{"formula": "MoTi3C2Si2", "sg": "Pmm2, orthorhombic", "xc": "r²SCAN", "volume [Å³/atom]": 13.5}
{"formula": "Pd2Cu3", "sg": "C2/m, monoclinic", "xc": "LDA", "volume [Å³/atom]": 12.4}
{"formula": "beta-PtAl", "xc": "AM05", "volume [Å³/atom]": 14.3}
{"formula": "GeSi3", "sg": "Pmmn", "xc": "PBEsol", "volume [Å³/atom]": 20.8}